According to MS1, the neutral indium vacancy (site 1 of 3) in In5GaP4Sb2 (C222, no. 21) (24-atom host supercell, chemical potentials taken from the elemental phases) (remark: doubtful: it includes the strain energy of another functional's geometry) has an E_form of 2.40 eV. At the PET-MAD-S 1.6 (machine-learned potential) level, MgLa3Al2 (P4/mmm) shows a C11 of 41.80 GPa, a C12 of 44.73 GPa, a C13 of 38.34 GPa, a C33 of 45.13 GPa and a C44 of 32.09 GPa. According to r²SCAN+rVV10, a sheet of MnTa2F12 has a maximum local spin moment of 4.422 Bohr magnetons. According to PBEsol, a neutral niobium-on-aluminum antisite (site 1 of 3) in Nb2MoAl3N6 (P3m1, no. 156) (48-atom supercell) has a density of states within about 0.4 eV of the Fermi energy of 0.438 states/eV per atom. At the PBEsol level, a (100) film of HfWSi (about 10 Å thick, with Ta for the outermost Hf) shows a ⟨d_NN⟩ of 2.545 Å, a thickness d from the bottommost to the topmost atom of 8.942 Å and a distance from a substituted site to the nearest host atom in the film of 2.558 Å. At the r²SCANh level, monoclinic LaTaO4 (P21/c) shows a computed widest band gap in the vicinity of the Fermi level of 4.858 eV and a computed highest occupied to lowest unoccupied eigenvalue gap of 4.858 eV. According to PBEsol, neutral interstitial fluorine in Rb2CrF5 (P4/mmm, no. 123) (32-atom host supercell, chemical potentials taken from the elemental phases) has an E_form of -1.49 eV. At the PBEsol level, a neutral H interstitial in Na2MnSnO4 (P2/m) (32-atom cell) shows a density of states within about 0.4 eV of the Fermi energy of 0.074 states/eV per atom, a spin polarization near the Fermi level of 7.27 %, a cell spin magnetic moment of 19.77 Bohr magnetons and a maximum local spin moment of 4.230 Bohr magnetons.